Simulation summary

- Mo3STe7Ti [Pm, #6], neutral vacancy on the tellurium sublattice (V_Te) (site 7 of 7), 24-atom simulation cell, with respect to the elemental phases: r2SCAN+rVV10 E_f 3.05 eV
- Nb3Al2C [P4132], Cr substituting for Nb, 8.33% Cr: r2SCAN meta-GGA (remark: doubtful: the moment doesn't fit the electron count, so bands are partly filled on this k-mesh) total spin magnetic moment of the cell 1.849 μB, maximum local spin moment 2.257 μB
- Cd2HgSe2Te [P3m1], (11-20) surface, 8.8 Å film: HSE06 hybrid DFT computed E_gap 1.84 eV
- Hf5Co4Zn [P4/mmm]: MACE-MPA-0 (machine-learned potential) cell volume per atom 16.1 Å3/atom
- Sc2Zr2Ag [I4/mmm], (110) surface, 9.0 Å film: HSE06 hybrid DFT electron work function 3.26 eV
- BaCaZnNSb [P21/m]: HSE06 hybrid DFT formation energy per atom -0.83 eV/atom
- Bi2F8Fe (0 1 0) [C2/m, #12], 3.7 Å thin film: r2SCAN+rVV10 maximum local spin moment 3.511 μB
- Sc4RuCo [I422], neutral Sc-on-Co antisite, 24-atom cell, from the pure elements: HSE06 hybrid DFT (remark: doubtful: it includes the strain energy of another functional's geometry) E_f 1.49 eV